DFT results

β-Si3N4 in P6_3/m, hexagonal, complex of substitutional magnesium on the silicon site and substitutional oxygen on the nitrogen site, charge +1, spin 1, on the N site with 3 Si at a mean 1.74 Å, about C1 symmetry, nucleus: N with 2 Si at 1.73 to 1.74 Å and 1 Mg at 2.01 Å, 3.09 Å from the atom with the most spin by PBEsol on HSE06 geometries => a_iso(¹⁴N) 3.73 MHz, nitrogen-14 anisotropic hyperfine parameter (A∥ − a)/2 8.33 MHz, ¹⁴N NQCC 1.42 MHz, Voronoi spin population of the atom 0.360 electrons
sinoite (Si2N2O), vacant oxygen site, charge -1, spin 1/2, about C1 symmetry, nucleus: N with 3 Si at 1.71 to 1.84 Å, 1.84 Å from the atom with the most spin by PBEsol on HSE06 geometries => a_iso(¹⁴N) 29.3 MHz, nitrogen-14 anisotropic hyperfine parameter (A∥ − a)/2 1.11 MHz, ¹⁴N NQCC -2.14 MHz, Voronoi spin population of the atom 0.040 electrons